We ran r2SCAN on SrTi(PO4)2 (C2/c) and found that its hole Fröhlich parameter αh is 7.13 and its average ħω_LO is 74 meV.